{"compound": "CaLa₂Ru", "space_group": "C2/m", "system": "neutral Ru_La (3-fold site), 24-atom supercell, elemental reference states", "method": "PBEsol", "ΔE_f [eV]": 2.09}
{"compound": "Ni₃Se₄O₁₀Cl₂", "space_group": "C2/m", "system": "Ga_Se, 1 out of 8", "method": "PBEsol", "remark": "not the ground state", "cell spin magnetic moment [μ_B]": 11, "largest on-site spin moment [μ_B]": 1.515}
{"compound": "FeCoNi", "space_group": "Pnma", "system": "(001) surface, 3.7 Å film", "method": "PBEsol", "calculated E_g [eV]": 0.00}
{"compound": "KInGe₂O₆(001) surface", "space_group": "C2/c", "system": "5.4 Å slab", "method": "HSE06", "calculated E_g [eV]": 2.60}
{"compound": "SrPbZn₂O₂S₂", "space_group": "P3m1", "method": "rev-vdW-DF2", "a-axis lattice constant [Å]": 3.873, "c-axis lattice parameter [Å]": 11.93, "ρ_calc [g/cc]": 5.588, "average nearest-neighbor distance [Å]": 2.163, "mean layer spacing [Å]": 11.93}
{"compound": "K2LiBO3", "space_group": "P1", "system": "N substituting for O (site 3 of 3), 1 in 18", "method": "HSE06", "calculated widest band gap in the vicinity of the Fermi level [eV]": 3.101, "calculated HOMO-LUMO gap [eV]": 3.101, "cell spin magnetic moment [μ_B]": 1, "largest on-site spin moment [μ_B]": 0.479}
{"compound": "RuIr₃O₈", "space_group": "R3̄", "system": "neutral V_Ir, 24-atom supercell, elemental reference states", "method": "vdW-DF2", "remark": "doubtful: it includes the strain energy of another functional's geometry", "ΔE_f [eV]": 3.25}
{"compound": "Cs₂RbK₂CuSb₂", "space_group": "R3̄m", "system": "neutral Cs_K, cell size N_atoms = 32", "method": "HSE06", "calculated widest band gap in the vicinity of the Fermi level [eV]": 1.653, "calculated HOMO-LUMO gap [eV]": 1.653}
{"compound": "low quartz (silica)", "system": "Ir_Si, 1 out of 9", "experiment": "undoped SiO2 (quartz, P3121): band gap = 9.0 eV (approximate)", "method": "HSE06", "calculated widest band gap in the vicinity of the Fermi level [eV]": 2.369, "calculated HOMO-LUMO gap [eV]": 2.369, "cell spin magnetic moment [μ_B]": 1, "largest on-site spin moment [μ_B]": 0.469}
{"compound": "La₃Cu", "space_group": "Pnma", "method": "WC", "remark": "doubtful: it includes the strain energy of another functional's geometry", "ΔH_f [eV atom⁻¹]": 0.01}
{"compound": "WMoS3Se", "space_group": "Imm2", "system": "Fe substituting for Mo (site 1 of 2), 1 in 4", "method": "rVV10", "cell spin magnetic moment [μ_B]": 2.004, "largest on-site spin moment [μ_B]": 1.869}
{"compound": "neptunium hexaboride (NpB₆)", "space_group": "P4/mmm", "system": "neutral V_B (site 2 of 2), cell size N_atoms = 28", "method": "PBEsol+SOC", "remark": "doubtful", "cell spin magnetic moment [μ_B]": 0.482, "largest on-site spin moment [μ_B]": 3.088, "magnitude of the largest atomic orbital magnetic moment [μ_B]": 2.931}